Q: What does DFT-r2SCAN give for lanthanum arsenate (space group I4_1/amd) (in the LaVO4 lattice)?
A: The bulk elastic modulus is 109 GPa.

Task: estimate the EAM (force field) result for Co2Ni7 (space group P-31m).
Answer: bulk elastic modulus 179 GPa

Q: What does PET-OMat-S (machine-learned potential) give for ScNbMnFe (space group F-43m)?
A: The bulk elastic modulus is 155 GPa.

Task: estimate the PET-MAD-S 1.6 (machine-learned potential) result for Y2Mo2C3 (space group C2/m).
Answer: bulk elastic modulus 117 GPa

Q: What does CHGNet 0.3.0 (machine-learned potential) give for La2NiCdO6 (space group R-3)?
A: The bulk elastic modulus is 132 GPa.

Task: estimate the PET-MAD-S 1.6 (machine-learned potential) result for In2Ga3P4Sb (space group Cm).
Answer: bulk elastic modulus 66 GPa

Q: What does PET-MAD-S 1.6 (machine-learned potential) give for Ba3CaTe2Se2 (space group Imm2)?
A: The bulk elastic modulus is 37 GPa.

Q: What does DFT-r2SCAN give for zirconium monoboride (space group Pnma)?
A: The bulk elastic modulus is 177 GPa.

Q: What does DFT-PBEsol give for RhCu (space group Pm-3m)?
A: The bulk elastic modulus is 217 GPa.

Task: estimate the PET-OMAD-S (machine-learned potential) result for GeSi11 (space group P31m).
Answer: bulk elastic modulus 83 GPa

Q: What does MACE-MPA-0 (machine-learned potential) give for Ti4AsSb2Bi (space group P2/m)?
A: The bulk elastic modulus is 84 GPa.

Q: What does PET-OMat-S (machine-learned potential) give for TiVCu (space group Cmmm) (on the lattice of HfTiCu)?
A: The bulk elastic modulus is 53 GPa.

Q: What does DFT-r2SCAN give for Ca2Ir4GaSi3 (space group P-4m2)?
A: The bulk elastic modulus is 163 GPa.

Task: estimate the DFT-r2SCAN result for Y3SiN (space group Pm-3m).
Answer: bulk elastic modulus 101 GPa

Q: What does DFT-PBEsol give for Y2AuCu (space group Fm-3m)?
A: The bulk elastic modulus is 89 GPa.

Q: What does r2SCAN+D3(BJ) give for Ti5SSe9 (space group P3m1) (in the Hf5SSe9 lattice)?
A: The bulk elastic modulus is 15 GPa.

Task: estimate the PET-OMat-S (machine-learned potential) result for Cd3Y3AgCuZn (space group P-6).
Answer: bulk elastic modulus 68 GPa

Q: What does SevenNet-l3i5 (machine-learned potential) give for KInSe2 (space group R-3m) (in the AgInSe2 lattice)?
A: The bulk elastic modulus is 91 GPa.

Q: What does PET-OMat-S (machine-learned potential) give for WCrSi3C5 (space group P3m1)?
A: The bulk elastic modulus is 187 GPa.

Q: What does BEEF-vdW give for LuPt2Ni (space group P4/mmm)?
A: The bulk elastic modulus is 152 GPa.

Task: estimate the PET-OMat-S (machine-learned potential) result for MnPd11 (space group Immm) (remark: not the ground state).
Answer: bulk elastic modulus 137 GPa

Task: estimate the DFT-HSE06 result for NbRuMo4 (space group Cmmm).
Answer: bulk elastic modulus 273 GPa

Q: What does DFT-r2SCAN give for La3Cd2Sn4 (space group C2/m)?
A: The bulk elastic modulus is 54 GPa.

Task: estimate the MACE-MPA-0 (machine-learned potential) result for FeCu2Al4 (space group I4/mmm).
Answer: bulk elastic modulus 125 GPa